adsorbate-free Mo (110) facet, surface Mo atom (bonded to H and 10 Mo; level with the adsorbate-free surface's top heavy atom; one of 2 alike) beside reacted PhSH (split into C6H5S (on Mo) and H (on Mo)), at a coverage of 0.89/nm²
functional: RPBE ΔSCF on r2SCAN+rVV10 geometries
remark: its lab check passed, but had no case like this; other products may be lower
Mo 3d5/2 core-electron binding energy (CEBE) from EF on a scale anchored to one measured line: 227.73 eV
Mo 3d5/2 relative binding energy (substrate line set to zero): -0.17 eV